ordered Mg0.5Zn0.5Se (R3m, no. 160), -2.4% (0001) biaxial strain
functional: GW (G₀W₀@PBE)
computed band gap: 2.96 eV

TiMoN2 (Amm2)
functional: r²SCAN
volume: 9.8 Å³ per atom

InSc2N3 (I-4m2, no. 119), with the lattice vectors of InGa2N3
functional: GGA-PBEsol
lowest optical phonon at the zone centre (negative if imaginary): 90.98 cm⁻¹

Ba4B2O6BrCl (P3m1)
functional: HISS+SOC
computed band gap: 5.61 eV